crystal  functional  shortest distance across the interface [angstrom]  interface dipole potential step ΔV [eV]
film of tetragonal Hf$_3$Te$_2$(001) on cubic ZrO$_2$(111)  r²SCAN+rVV10  3.16  -0.0673